Simulation summary

We ran r2SCAN on a neutral Ti vacancy defect (site 4 of 5) in Al11Ti5 (No. 99) (32-atom simulation cell) and found that its N(E) within ~0.4 eV of EF is 0.421 states/eV per atom.

When V substituting for Si (site 1 of 2) in B3Si (Imma) (1 in 8) is calculated with r2SCAN+rVV10, the energy of substitution is 2.43 eV.

When a double perovskite Ba2INaO6(110) slab (thickness t = 8.8 Å) is calculated with HSE06, the electron affinity (EA) is 2.75 eV.

When La substituting for Ba in BaPtZn (P63/mmc) (1 in 8) is calculated with HSE06 (remark: doubtful), the N(E) within ~0.4 eV of EF is 0.383 states/eV per atom.

We ran MACE-MPA-0 (machine-learned potential) on the (100) surface of Ti2Au3 (P4/nmm) (10.1 Å film) and found that its surface formation energy is 1.52 J m-2.

We ran r2SCAN on an AsHLi2Sr(100) slab (No. 63) (thickness t = 8.4 Å) and found that its calculated smallest valence-to-conduction band gap at the same k-point is 1.829 eV.

When Ag2GeMgS4 (No. 82) is calculated with PBEsol, the enthalpy of formation is -0.55 eV atom⁻¹.

When Y2FeAl6 (Fm-3m) is calculated with MACE-MPA-0 (machine-learned potential), the volume per atom is 18.2 Å³ per atom.

When SmTe2Tl (No. 166) is calculated with r2SCAN+SOC, the N(E) within ~0.2 eV of EF is 1.121 states/eV per atom, the maximum local spin moment is 5.182 μB and the maximum absolute site-resolved orbital moment m_orb is 1.024 μB.

When MgTi (No. 129) is calculated with PBEsol+DMFT, the long-time d-shell moment in the paramagnet (maximum over sites) is 0.148 μB, the largest instantaneous d-shell magnetic moment is 1.716 μB and the ratio of the quasiparticle effective mass to the band mass is 1.211.

We ran SevenNet-0 (machine-learned potential) on an Ag-for-Sb substitution (site 2 of 2) in GeSb2Te4 (No. 160) (1/8 substitution) (remark: doubtful: it includes the strain energy of another functional's geometry) and found that its energy of substitution is 0.37 eV.

We ran HISS on a neutral Ta-on-Ti antisite (6-fold site) in Ti3TaC2 (P63/mmc) (48-atom cell) and found that its N(E) within ~0.4 eV of EF is 0.442 states/eV per atom.